Calculated properties

At the r²SCAN+rVV10 level, ZnScInTe₃ (space group P2₁/m) shows an energy above hull of 67 meV/atom, a cohesive energy of 3.46 eV/atom, a density of 5.61 g/cm³ and a formation energy with spin-orbit coupling of -0.776 eV/atom.
At the DFT-HSE06 level, K₂NaBiF₆ (space group P2₁/c) shows a computed least direct gap of 6.48 eV, a computed band gap with spin-orbit coupling of 5.49 eV and a computed least direct gap with spin-orbit coupling of 5.54 eV.
At the DFT-r2SCAN level, RuRh₂Pt₆ (space group C2/m) shows a largest spin moment within a sphere of 1.01 μB.
According to DFT-r2SCAN, Ni₄Rh₄Cu (space group I4/mmm) has an interband ε2 (0.5 eV) of 104, an interband ε2 (0.75 eV) of 90, an interband ε2 (1 eV) of 78, an interband ε2 (1.25 eV) of 58, an interband ε2 (1.5 eV) of 46 and an interband ε2 (2 eV) of 28.
At the DFT-r2SCAN level, Sr₂Ir₄SnAs₃ (space group P4̄m2) shows a width of hyperbolic range of 0.00 eV and a mean interband ε2 from 800 to 2500 nm of 34.
At the DFT-r2SCAN level, LaYCo₂Ge₄ (space group Amm2) shows a nearest neighbours (Co–Ge) of 2.24 Å, a nearest neighbours (Y–Ge) of 3.09 Å and a nearest neighbours (La–Ge) of 3.18 Å.
At the r²SCAN+rVV10 level, Sb₄O₂S₃ (space group P1̄) shows an elastic constant (C45) of 0.1 GPa, an elastic constant (C46) of -0.4 GPa and an elastic constant (C56) of -2.7 GPa.
According to DFT-r2SCAN, LaYO3 (space group P21/m) has an energy above hull of 97 meV/atom, a cohesive energy of 7.00 eV/atom and a density of 4.90 g/cm³.
According to DFT-r2SCAN, MgNi2P (space group Cmcm) has a reflectance (450 nm) of 39 %, a reflectance (550 nm) of 51 %, a reflectance (633 nm) of 52 % and a reflectance (650 nm) of 52 %.
According to r²SCAN + spin-orbit coupling, Tl(BF₄)F (space group P1̄) has a valence spin splitting of 0.00 meV, a valence spin splitting coefficient α of 0.00 eV Å, a conduction spin splitting of 0.00 meV and a conduction spin splitting coefficient α of 0.00 eV Å.
At the r²SCAN+U+rVV10 level, KAgMoCl6 (space group P-31c) shows an energy above hull of 62 meV/atom and a density of 3.02 g/cm³.
According to DFT-r2SCAN, LaYNi₄Sn₂ (space group P6̄m2) has a field gradient Vzz (La) of -9.14 ×10²¹ V/m², a field gradient's asymmetry (La) of 0.00, a quadrupole coupling size (La) of 45.5 MHz, a highest NQR line (La) of 9.76 MHz, a field gradient Vzz (Y) of -4.68 ×10²¹ V/m² and a field gradient's asymmetry (Y) of 0.00.
According to r²SCAN+rVV10, La4AuAsTe2 (space group P2/m) has an electrons per atom (filled shells, La 5d) of 2.1, an electrons per atom (filled shells, La 4f) of 0.2, a band centre from the Fermi level (filled shells, La 4f) of -2.33 eV, an electrons per atom (filled shells, Au 5d) of 9.5, a band centre from the Fermi level (filled shells, Au 5d) of -5.09 eV and an electrons per atom (filled shells, As 4s) of 1.5.
According to DFT-r2SCAN, Li₅ReN₄ (space group Pmmn) has an electron density of states mass of 2.1 m_e, an effective density of conduction states at 300 K of 7.7e+19 per cm³, a distance to the next conduction band of 0.28 eV, a hole mass of 2.2 m_e, a hole density of states mass of 2.9 m_e and an effective density of valence states at 300 K of 1.2e+20 per cm³.
According to r²SCAN+rVV10 shifted to the HSE06 gap, V₂MoO₈ (space group Cmm2) has a refractive index at long wavelengths of 2.38, an electronic permittivity of 5.68, a refractive index at 589 nm of 2.54, a birefringence at long wavelengths of 0.175, a birefringence at 589 nm of 0.273 and an onset of direct absorption at 1 per μm of 3.05 eV.
At the DFT-r2SCAN level, La3Mg2Al7 (space group R-3m) shows an energy of formation of -0.42 eV/atom.